Task: estimate the hybrid DFT (HSE06) result for SnPb3Se2Te2 (space group R3m, rhombohedral).
Answer: calculated bandgap energy 0.59 eV